{"compound": "orthorhombic Li2PdO2 (lithium palladium oxide)", "space_group": "Immm", "method": "r2SCAN", "net magnetic moment [μB/atom]": 0.0}